Calculated properties

* wurtzite aluminium nitride, ruthenium-for-aluminum substitution, charge 0, spin 1/2, about C1 symmetry, nucleus: Al with 4 N at 1.88 to 1.89 Å, 3.15 Å from the atom with the most spin: PBEsol on HSE06 geometries (remark: the isotropic part lacks core polarization) a$_{iso}$(²⁷Al) 19.4 MHz, ²⁷Al anisotropic hyperfine constant b (A∥ = a + 2b) 1.08 MHz